First-principles data

crystal	case	functional	remark	Pt 4f binding energy shift with respect to the same atom without the defect [eV]
monoclinic HfO2(010) between Pt(111) electrodes	Pt atom (bonded to 1 O at 2.00 Å and 9 Pt at 2.70 to 2.96 Å; bonded to the added O; in the electrode's outer plane) at interstitial O (1.9 Å into the monoclinic HfO2(010) from the electrode's outer plane) in a stack	r2SCAN ΔSCF	atoms' shifts narrowly missed their lab check; one small model of the interface	0.63